DFT results

CaAuGe (P-6m2) / DFT-r2SCAN / lowest q = 0 optical phonon frequency ν_opt (minus sign if imaginary): 98.64 cm-1